Calculated properties

rigid-ion Morse (force field) predicts that TiSnO$_4$ (Cmmm) has an average volume per atom of 11 A^3/atom.